Calculated properties

Formula & Space group & Case & Functional & Result \\
\hline
Mg5Pb2S4Se3 & #160 & lattice fixed to that of Hg2Mg5S4Se3 & HSE06 & calculated Eg (direct) 2.042 eV \\
AlGa7Se6Te2 & #156 & -2% axial strain in the [1-100] direction & PET-MAD-S 1.6+D3(BJ) (machine-learned potential) & energy difference ΔE with respect to the unstrained lattice 2.725 meV/atom; uniaxial stress (+ tensile, − compressive) -1.717 GPa \\